DFT (r2SCAN) gives yttrium rhodium iridium boride (Y2Rh2Ir3B4) (Fmmm, no. 69) a minimum Rh–B interatomic distance of 2.11 Å, a minimum Ir–B interatomic distance of 2.14 Å and a minimum Y–B interatomic distance of 2.98 Å.

DFT (r2SCAN) gives Ca3AuGa3Sn2 intermetallic (P-62m, no. 189) a minimum Au–Ga interatomic distance of 2.81 Å, a minimum Ga–Sn interatomic distance of 2.89 Å and a minimum Ca–Au interatomic distance of 2.99 Å.

DFT (r2SCAN) predicts that lithium copper bromide (Li2CuBr3) (Imm2, no. 44) has a minimum Cu–Br interatomic distance of 2.46 Å and a minimum Li–Br interatomic distance of 2.52 Å.

DFT (r2SCAN) gives MnPd3Al2 intermetallic (P4/mmm, no. 123) a minimum Pd–Al interatomic distance of 2.59 Å and a minimum Mn–Pd interatomic distance of 2.76 Å.

DFT (r2SCAN) predicts that LaAuZn3 intermetallic (I4mm, no. 107) has a Zn–Zn nearest-neighbor distance of 2.53 Å, a minimum Au–Zn interatomic distance of 2.57 Å and a minimum La–Au interatomic distance of 3.30 Å.

r2SCAN+U predicts that thallium neptunium chloride (Tl3NpCl6) (P21/c, no. 14) has a minimum Np–Cl interatomic distance of 2.75 Å and a minimum Tl–Cl interatomic distance of 3.15 Å.

DFT (r2SCAN) predicts that PdAg6Au2 intermetallic (C2/m, no. 12) has an Ag–Ag nearest-neighbor distance of 2.77 Å, a minimum Pd–Ag interatomic distance of 2.80 Å and a minimum Ag–Au interatomic distance of 2.82 Å.

r2SCAN+rVV10 gives Tl3MnSb2Se6 (C2/m) a minimum Mn–Se interatomic distance of 2.69 Å, a minimum Sb–Se interatomic distance of 2.86 Å and a minimum Tl–Se interatomic distance of 3.15 Å.

DFT (r2SCAN) gives Ta4W3Pd intermetallic (Pmmm, no. 47) a minimum Ta–W interatomic distance of 2.74 Å and a minimum Ta–Pd interatomic distance of 2.80 Å.

r2SCAN+U predicts that barium iron iridium oxide (Ba3Fe2IrO9) (P63mc, no. 186) has a minimum Fe–O interatomic distance of 1.91 Å, a minimum Ir–O interatomic distance of 1.94 Å and a minimum Ba–O interatomic distance of 2.84 Å.

DFT (r2SCAN) gives Sc3O3(PO4) (R3m, no. 160) a minimum P–O interatomic distance of 1.53 Å and a minimum Sc–O interatomic distance of 1.99 Å.

DFT (r2SCAN) predicts that copper hafnium zirconium sulfide (CuHfZrS4) (Imma, no. 74) has a minimum Cu–S interatomic distance of 2.27 Å, a minimum Hf–S interatomic distance of 2.55 Å and a minimum Zr–S interatomic distance of 2.58 Å.

r2SCAN+rVV10 gives ordered K1.5Na0.5NpSe3 (C2/m, no. 12) a minimum Np–Se interatomic distance of 2.84 Å, a minimum Na–Se interatomic distance of 3.02 Å and a minimum K–Se interatomic distance of 3.19 Å.

r2SCAN+rVV10 gives C6H4LiNO3 (C2/c, no. 15) a minimum C–H interatomic distance of 1.08 Å, a minimum C–O interatomic distance of 1.25 Å, a minimum O–N interatomic distance of 1.30 Å, a C–C nearest-neighbor distance of 1.38 Å and a minimum Li–O interatomic distance of 1.89 Å.

r2SCAN+U gives Cu2MnZr8(PO4)12 (P-1, no. 2) a minimum P–O interatomic distance of 1.52 Å, a minimum Cu–O interatomic distance of 1.90 Å, a minimum Zr–O interatomic distance of 1.99 Å and a minimum Mn–O interatomic distance of 2.30 Å.

r2SCAN+rVV10 predicts that barium platinum bromide (BaPtBr5) (C2/c, no. 15) has a minimum Pt–Br interatomic distance of 2.46 Å and a minimum Ba–Br interatomic distance of 3.26 Å.

DFT (r2SCAN) predicts that Ba8Hf3Sb4O24 (I4/mmm, no. 139) has a minimum Sb–O interatomic distance of 1.90 Å, a minimum Hf–O interatomic distance of 2.07 Å and a minimum Ba–O interatomic distance of 2.76 Å.

r2SCAN+U predicts that Sr2SmCu2GaO7 (Ima2) has a minimum Ga–O interatomic distance of 1.83 Å, a minimum Cu–O interatomic distance of 1.94 Å, a minimum Sm–O interatomic distance of 2.42 Å and a minimum Sr–O interatomic distance of 2.46 Å.

r2SCAN+rVV10 predicts that C6H4BF3O2 (P-1, no. 2) has a minimum H–O interatomic distance of 0.98 Å, a minimum C–H interatomic distance of 1.08 Å, a minimum C–F interatomic distance of 1.33 Å, a minimum B–O interatomic distance of 1.36 Å and a C–C nearest-neighbor distance of 1.38 Å.

r2SCAN+rVV10 predicts that tantalum palladium sulfide (Ta4Pd3S16) (C2/m, no. 12) has a minimum Ta–S interatomic distance of 2.31 Å and a minimum Pd–S interatomic distance of 2.38 Å.

DFT (r2SCAN) gives Ti2CuAu intermetallic (P4/mmm, no. 123) a minimum Cu–Au interatomic distance of 2.79 Å and a Ti–Ti nearest-neighbor distance of 2.79 Å.

r2SCAN+rVV10 predicts that C7H3Br2NO (P-1) has a minimum H–O interatomic distance of 0.98 Å, a minimum C–H interatomic distance of 1.08 Å, a minimum C–N interatomic distance of 1.16 Å, a minimum C–O interatomic distance of 1.33 Å, a C–C nearest-neighbor distance of 1.38 Å and a minimum C–Br interatomic distance of 1.89 Å.

DFT (r2SCAN) gives barium calcium platinum oxide (BaCa2PtO5) (Immm, no. 71) a minimum Pt–O interatomic distance of 1.96 Å, a minimum Ca–O interatomic distance of 2.28 Å and a minimum Ba–O interatomic distance of 2.90 Å.

DFT (r2SCAN) gives CuMgSbSe3 (P21/m, no. 11) a minimum Cu–Se interatomic distance of 2.38 Å, a minimum Mg–Se interatomic distance of 2.56 Å and a minimum Sb–Se interatomic distance of 2.68 Å.

DFT (r2SCAN) gives LaRhGa4 (Pmma) a minimum Rh–Ga interatomic distance of 2.36 Å and a minimum La–Rh interatomic distance of 3.06 Å.

r2SCAN+U gives Ca2FeSbO6 (P21/m, no. 11) a minimum Sb–O interatomic distance of 1.96 Å, a minimum Fe–O interatomic distance of 1.98 Å and a minimum Ca–O interatomic distance of 2.33 Å.

DFT (r2SCAN) predicts that V5Cr4Au intermetallic (P4/mmm, no. 123) has a minimum V–Cr interatomic distance of 2.50 Å and a minimum V–Au interatomic distance of 2.76 Å.

DFT (r2SCAN) predicts that lithium manganese tantalum sulfide (Li4Mn3TaS8) (R-3m, no. 166) has a minimum Ta–S interatomic distance of 2.46 Å, a minimum Mn–S interatomic distance of 2.47 Å and a minimum Li–S interatomic distance of 2.58 Å.

DFT (r2SCAN) gives CrCo2Zn intermetallic (P4/mmm, no. 123) a minimum Cr–Co interatomic distance of 2.45 Å and a minimum Co–Zn interatomic distance of 2.53 Å.

DFT (r2SCAN) gives Ca2RuPdSn4 (Amm2) a minimum Ru–Sn interatomic distance of 2.74 Å, a minimum Pd–Sn interatomic distance of 2.76 Å, a minimum Ca–Ru interatomic distance of 3.03 Å and a minimum Ca–Pd interatomic distance of 3.05 Å.

DFT (r2SCAN) gives barium gallium tantalum oxide (Ba2GaTaO6) (R-3m, no. 166) a minimum Ga–O interatomic distance of 1.93 Å, a minimum Ta–O interatomic distance of 1.98 Å and a minimum Ba–O interatomic distance of 2.73 Å.

r2SCAN+U gives MnTcO4F (C2/m) a minimum Tc–O interatomic distance of 1.71 Å and a minimum Mn–F interatomic distance of 2.02 Å.